DFT results

OFR2 predicts that AlB7N4P4 (Cm) has a computed bandgap energy of 0.00 eV.
mBEEF predicts that the V_Sb× defect in Ni2SnSb (#187) (32 atoms per supercell, pure elements as reference) (remark: doubtful: it includes the strain energy of another functional's geometry) has a formation energy of 2.99 eV.
PBEsol predicts that NdScGe (#139) has an atomic volume of 23.8 Å3/atom.
HSE06 gives CsC2N5 (#15) (remark: doubtful: it relaxed to a cell whose proportions differ from the given one's by over 8%) a computed maximum gap around the Fermi energy of 5.919 eV and a computed ε(lowest unoccupied) − ε(highest occupied) of 5.919 eV.
LDA gives Sb substituting for Ge (5-fold site) in Y2Cu4AlGe3 (C222) (1 in 9) a density of states within about 0.4 eV of the Fermi energy of 0.316 states/eV per atom.
optB88-vdW gives La4PtNi2Pd (#25) (remark: doubtful: it includes the strain energy of another functional's geometry) a La4PtPd3–La4PtNi3 mixing energy (Pmm2 endmembers as reference) of 7.086 meV per atom.
HSE06 predicts that the (110) surface of MgHgTe2 (I-42d) (9.1 Å film) has an electron affinity of 3.66 eV.
HSE06 predicts that the S_Sb defect (site 5 of 6) in ordered In0.5Ga0.5Sb (#6) (1/12 substitution) (remark: doubtful: it includes the strain energy of another functional's geometry) has a ΔE_sub of -0.02 eV.
HSE06 gives the Sn_In defect (8-fold site) in ordered In0.5Al0.5As (#38) (1/12 substitution) a ΔE_sub of 0.24 eV.
r2SCAN gives a neutral Zn vacancy in SnZnGe2O6 (R3) (40-atom cell, from the pure elements) a formation energy of 0.44 eV.
HSEsol gives the Y_Ba defect in BaTeSe2 (#99) (1/8 substitution) (remark: doubtful: the average over energy may be far from the value at the Fermi level itself, and can even change the other way) a density of states within about 0.4 eV of the Fermi energy of 0.168 states/eV per atom.
SOGGA predicts that the P_Se defect (next to 2 Sc and 4 Y) in YScSe2 (#123) (1/16 substitution) has a ΔE_sub of -0.20 eV.
r2SCAN gives ordered Al0.125In0.25Ga0.625As0.875Sb0.125 (#6) an average bond length from In to its 4 closest atoms of 2.638 Å and an average bond length from Al to its 4 closest atoms of 2.522 Å.
vdW-DF3-opt2 gives the Ta_Nb defect in NbRh2Pt (#123) (1/8 substitution) (remark: doubtful: it includes the strain energy of another functional's geometry) a ΔE_sub of -0.27 eV.
LDA gives the Mg_Ag defect in W4Ag (#87) (1/5 substitution) a density of states within about 0.4 eV of the Fermi energy of 0.790 states/eV per atom.
mTASK gives a freestanding sheet of ordered HfS0.5Se1.5 (#31) (3-layer) a hole effective mass (harmonic mean over directions) of 0.235 m0.
MEAM (force field) gives TiCo (#63) (remark: doubtful: it relaxed to a cell whose proportions differ from the given one's by over 8%) an atomic volume of 12.8 Å3/atom.
LDA gives P substituting for Si (site 4 of 5) in Si4C (C2) (1 in 32) (remark: doubtful: it includes the strain energy of another functional's geometry) a ΔE_sub of 0.89 eV.
HSE06 predicts that the (100) surface of D022 niobium trialuminide (5.7-Å-thick slab) (remark: doubtful: it includes the strain energy of another functional's geometry) has a surface energy σ of 2.21 J/m^2.
r2SCAN gives the Ir_Si defect in alpha-cristobalite silica (#92) (1/8 substitution) (remark: doubtful) a computed maximum gap around the Fermi energy of 2.742 eV. In the lab, undoped SiO2 (phase not stated) shows a band gap of 9.0 eV (300 K).
r2SCAN predicts that Y5Sc3As8 (#166) has a ΔHf of -1.74 eV per atom.
r2SCAN+rVV10 gives the (110) surface of Sc4AgZn (#123) (6.9-Å-thick slab) a work function Φ of 3.27 eV.
PBEsol predicts that H substituting for O (site 1 of 2) in MgAl2TiO6 (R3) (1 in 24) has a total spin moment per cell of 1 μB and a maximum local spin moment of 0.466 μB.
r2SCAN+SOC gives La substituting for Ca in Ca2NbNi3As4 (C222) (1 in 6) (remark: doubtful: it includes the strain energy of another functional's geometry) a ΔE_sub of -0.71 eV.